Computed values

Mo2N in I41/amd, dissolved Ni, rich limits set by the pure elements or spontaneous vacancies, ignoring other compounds | PBEsol on r²SCAN geometries (remark: the same calculation in r2SCAN missed its lab check; the host's order may not be its lowest; the perfect host can distort, which makes this less sure; may not be converged with the cell's size; this route is in doubt) | equilibrium activation energy Q for diffusion via Mo vacancies in the Mo-rich limit, measured from its lowest-energy site 3.11 eV | Q (V_Mo mechanism, equilibrium, N-rich, from the most stable site) 2.81 eV
orthorhombic MoN in #62, Ag dissolved, element-rich limits at μ_i = μ_i(pure element) or where a vacancy formation energy reaches zero, other compounds neglected | RPBE on r²SCAN geometries (remark: the same calculation in r2SCAN missed its lab check; the perfect host can distort, which makes this less sure; this route is in doubt) | equilibrium activation energy Q for diffusion via Mo vacancies in the Mo-rich limit, measured from its lowest-energy site 2.83 eV | Q (V_Mo mechanism, equilibrium, N-rich, from the most stable site) 2.39 eV